According to r2SCAN+rVV10, As2Se2S (space group C2/m) has a shear modulus of 20 GPa and a Young's modulus of 47 GPa.